Calculated properties

* near-interface O interstitial in the o-HfO2(100)/a-SiO2 stack, 4.8 Å into the amorphous SiO2 from interface 1, bonded to 2 Si at charge 0, bonded to 2 Si at charge -2: TASK (remark: one site in one model; shallow levels aren't counted; the defect moves or rebonds away from this site; its depth differs with its charge) equilibrium defect charge state for E_F at the orthorhombic HfO2 VBM 0.00 e, lowest-formation-energy charge state at the CBM of orthorhombic HfO2 -2 e